InPb4Te5 (I4/mmm), -1% [100] uniaxial strain
functional: GGA-PBE
remark: doubtful: the k-mesh, or the interpolation on it, may be too coarse
density of electronic states g(E) within roughly 0.2 eV on either side of the Fermi level: 0.162 states/eV per atom

Ag4SnIn (R3), at a pressure of 8 GPa
functional: r²SCAN
density of electronic states g(E) within roughly 0.2 eV on either side of the Fermi level: 0.250 states/eV per atom

niobium diselenide, two-dimensional (2D) nanosheet
functional: GFN1-xTB (tight binding)
density of electronic states g(E) within roughly 0.2 eV on either side of the Fermi level: 1.599 states/eV per atom
average in-plane Young's modulus Y_2D: 7.46 N/m

AuAgSn2 (Pmma)
functional: GGA-PBE
density of electronic states g(E) within roughly 0.2 eV on either side of the Fermi level: 0.341 states/eV per atom